Computed values

Task: estimate the Boltzmann equation in r2SCAN, with Rh's mass set to 69.7 result for delafossite CuRhO₂ (temperature: 300, mass of: Rh, mass: 69.7).
Answer: share of the lattice thermal conductivity that is tunnelling between modes at 300 K by the Boltzmann equation in r2SCAN, with one element's mass changed 0.08 %, share of the heat-carrying phonons' scattering that is by four-phonon collisions at 300 K by the Boltzmann equation in r2SCAN, with one element's mass changed 16.7 %, free path beyond which half of the heat is carried at 300 K by the Boltzmann equation in r2SCAN, with one element's mass changed 84.9 nm, lattice thermal conductivity along a at 300 K by the Boltzmann equation in r2SCAN, with one element's mass changed 84.39 W/(m K), lattice thermal conductivity along b at 300 K by the Boltzmann equation in r2SCAN, with one element's mass changed 84.39 W/(m K) and lattice thermal conductivity along c at 300 K by the Boltzmann equation in r2SCAN, with one element's mass changed 82.37 W/(m K)